First-principles data

## Y6RhTe2 [#157]
GGA-PBEsol results
DOS near EF (about ±0.4 eV): 1.013 states/eV per atom

## Fe6Ga2B [#157], Cd substitutional on Ga (Cd_Ga), substitution level 1/6
r²SCAN results
DOS near EF (about ±0.4 eV): 0.469 states/eV per atom
DOS spin polarization near EF: -55.59 %
net spin magnetisation per cell: 45.96 Bohr magnetons
highest spin moment of any atom: 2.811 Bohr magnetons

## Ti3Pt2PdZn2Al [Amm2], Mn substituting for Ti (site 1 of 2), 11.1% Mn
HISS results
remark: doubtful: the cells may be in different spin or electronic states, so their differences needn't come from the stated change
DOS near EF (about ±0.4 eV): 0.315 states/eV per atom

## Ti4Ru2NiAl9 [#99], Hf substitutional on Ti (Hf_Ti) (site 4 of 4), substitution level 1/8
HSE results
DOS near EF (about ±0.4 eV): 0.478 states/eV per atom

## Au5In [#155]
r²SCAN results
DOS near EF (about ±0.4 eV): 0.284 states/eV per atom

## MnFe4Ni15 [P4/mmm], Cu substituting for Fe (site 2 of 2), 12.5% Cu
r²SCAN results
DOS near EF (about ±0.4 eV): 0.561 states/eV per atom
DOS spin polarization near EF: -52.00 %
net spin magnetisation per cell: 49.64 Bohr magnetons
highest spin moment of any atom: 3.654 Bohr magnetons

## delta-WN [P-6m2], B substituting for N, 5.56% B
rMS-RPBEl results
DOS near EF (about ±0.4 eV): 0.465 states/eV per atom

## Pd9AgSn2 [#123]
HSE12s results
DOS near EF (about ±0.4 eV): 0.490 states/eV per atom

## Hf4C2SbAs [P-6m2], Ti substituting for Hf (site 1 of 2), 1 in 16
BEEF-vdW results
DOS near EF (about ±0.4 eV): 0.432 states/eV per atom

## Ti5Ni7 [#164], Pd substitutional on Ni (Pd_Ni) (12-fold site), substitution level 1/21
r²SCAN+rVV10 results
DOS near EF (about ±0.4 eV): 1.163 states/eV per atom

## L12 TiCo3 [Pm-3m]
SOGGA11 results
remark: doubtful
DOS near EF (about ±0.4 eV): 1.493 states/eV per atom
DOS spin polarization near EF: -0.90 %
highest spin moment of any atom: 0.017 Bohr magnetons

## CoAl3 [#164], neutral Al vacancy (V_Al) (12-fold site), 36-atom simulation cell
HSE results
remark: doubtful: the run may have ended in a false, metastable or unconverged electronic or spin state
DOS near EF (about ±0.4 eV): 0.328 states/eV per atom
DOS spin polarization near EF: -14.00 %
net spin magnetisation per cell: 10.48 Bohr magnetons
highest spin moment of any atom: 1.609 Bohr magnetons

## V8Zn [#139], neutral vanadium vacancy (Vac_V) (next to 13 V and 1 Zn), 27-atom simulation cell
SOGGA11 results
DOS near EF (about ±0.4 eV): 1.288 states/eV per atom

## WC-type ZrSe
GFN1-xTB (tight binding) results
DOS near EF (about ±0.4 eV): 2.895 states/eV per atom

## Sr2Ca6IrPd [#225], neutral Ir-on-Ca antisite defect (Ir_Ca), 40-atom simulation cell
HSE results
DOS near EF (about ±0.4 eV): 0.591 states/eV per atom

## TiSnPt2Se8 [P3m1], Al substituting for Sn, 1 in 4
HSE06+D3(BJ) results
DOS near EF (about ±0.4 eV): 0.133 states/eV per atom

## Mn3Co4Si [#139], Zn substitutional on Mn (Zn_Mn) (site 1 of 2), substitution level 1/12
vdW-DF2 results
DOS near EF (about ±0.4 eV): 0.643 states/eV per atom
DOS spin polarization near EF: 66.88 %
net spin magnetisation per cell: 46.95 Bohr magnetons
highest spin moment of any atom: 2.785 Bohr magnetons

## WGe2 [#69]
LDA (VWN) results
DOS near EF (about ±0.4 eV): 0.283 states/eV per atom

## CaZn4Ge3 [#123], neutral Ca vacancy (V_Ca), 32-atom simulation cell
LDA results
DOS near EF (about ±0.4 eV): 0.220 states/eV per atom

## Sc4SbTe3 [#139], neutral Te vacancy (V_Te) (site 1 of 2), 32-atom simulation cell
r²SCAN results
DOS near EF (about ±0.4 eV): 0.652 states/eV per atom

## BaSrAl4 [#216]
SG4 results
DOS near EF (about ±0.4 eV): 0.507 states/eV per atom

## Ni3Ag7Cu2Sn4 [#6], Au substitutional on Cu (Au_Cu) (next to 4 Ag, 4 Ni and 4 Sn), substitution level 1/4
WC results
DOS near EF (about ±0.4 eV): 0.444 states/eV per atom

## ZrFe4Ge2 [#136]
rMS-RPBEl results
DOS near EF (about ±0.4 eV): 0.731 states/eV per atom
DOS spin polarization near EF: -8.30 %
highest spin moment of any atom: 1.176 Bohr magnetons

## Ag3Cu3Al [#160]
LDA results
DOS near EF (about ±0.4 eV): 0.279 states/eV per atom